RPBE on rescaled r2SCAN geometries predicts that a free-standing 1.07 nm thick (001) film of TiSi2 (Cmcm) (6 atomic layers, 300 K, current along [100]) (remark: not checked against measurements) has a ballistic conductance per width of 5.57 G₀/nm, a ballistic conductance per cross-sectional area of 0.399 ×10¹⁵ S/m², a ratio to the bulk's ballistic conductance per area of 1.12 and a ratio to the bulk's conductivity (at the same constant relaxation time) of 1.06. PBEsol on rescaled r2SCAN geometries gives a self-supporting film (orientation (0001), thickness 0.52 nm) of Pd-Al compound Pd2Al3 (P-3m1) (5-atomic-layer slab, both surfaces Al-terminated, unrelaxed spacing of 1.02 Å to the subsurface Pd layer, T = 300 K, transport along [11-20]) (remark: not checked against measurements) a ballistic conductance per width of 4.66 G₀/nm, a ballistic conductance per cross-sectional area of 0.701 ×10¹⁵ S/m², a ratio to the bulk's ballistic conductance per area of 1.26 and a ratio to the bulk's conductivity (at the same constant relaxation time) of 1.25.